| Crystal | Space group | Method | Elastic Debye temperature [K] |
|---|---|---|---|
| Ti2Pt2GeSi | P-4m2 | GGA-PBEsol | 349.2 |
| Ga5N3O3 | Pmm2 | GGA-PBEsol | 427.4 |
| Ti2ZnAl | P4/mmm, #123 | HSE | 465.8 |
| Sr5MgSe6 | C2/m, #12 | PET-MAD-S 1.6 (machine-learned potential) | 281.7 |
| In3Al2As4Sb | Imm2, #44 | PET-OMat-S (machine-learned potential) | 260.9 |
| Ga2AsSb | Pmm2, #25 | r²SCAN | 300.3 |
| TaAuCu | P-6m2 | HSE | 299.2 |
| MgZrAuAg | F-43m | GGA-PBEsol | 255.8 |
| Cd2HgZnS4 | P-4m2 | GGA-PBEsol | 223.5 |
| Zr3TiSi4 | Pm, #6 | GGA-PBEsol | 553.1 |
| NbTiN2 | Pmc21, #26 | GGA-PBEsol | 792.1 |
| Ti2YS | R3m, #160 | GGA-PBEsol | 318.6 |
| ZrSe2 | C2/m | r²SCAN | 264.2 |
| LiSr2CuAs2 | P-6m2, #187 | GGA-PBEsol | 336.2 |
| Ba2Sb2O5 | P21/c, #14 | HSE | 248.7 |
| MgBeZn2Te4 | P3m1, #156 | GGA-PBEsol | 222.4 |
| CaGeTe2 | P4/mmm, #123 | DFT-LDA | 257.4 |
| BaCaIr2Ge6 | Amm2, #38 | r²SCAN | 283.4 |
| NaLiCd2I6 | Cm | GGA-PBEsol | 104.9 |
| Sc2Nb2O7 | C2/m, #12 | HSE | 507.5 |
| aluminum monoxycarbide (Al2CO) | R-3m, #166 | GGA-PBEsol | 940.5 |
| Zn4SSe2Te | Pmm2, #25 | Stillinger-Weber (force field) | 305.0 |
| CuAu2AsSe4 | I-42m | GGA-PBEsol | 151.2 |
| WCu2Ag | P4/mmm, #123 | HSE | 285.8 |
| LiZn2GaO4 | I-42m, #121 | GGA-PBEsol | 434.1 |
| CsLi2TaS4 | I-42m | GGA-PBEsol | 182.6 |
| CaAg2Te2 | P-3m1 | GGA-PBEsol | 168.5 |
| Ga3AlN2P2 | Cm, #8 | GGA-PBEsol | 503.4 |
| LaAg4Zn | Cmmm, #65 | GGA-PBEsol | 232.3 |
| GaSc2BP4 | Pm, #6 | GGA-PBEsol | 459.5 |
| RbCs4F5 | C2/m, #12 | PET-MAD-S 1.6 (machine-learned potential) | 179.1 |
| KLiTa2O6 | Fm-3m, #225 | GGA-PBEsol | 602.7 |